monoclinic ZnSiN2 (space group P21/c), at a pressure of 5 GPa by PBE (remark: doubtful: it includes the strain energy of another functional's geometry) => relative enthalpy ΔH vs. the R3m polymorph -210.8 meV/atom
hexagonal ZnS (space group P63mc), at 12 GPa, starting from the wurtzite structure by PET-MAD-S 1.6 (machine-learned potential) => relative enthalpy ΔH vs. the R3m polymorph 3.23 meV/atom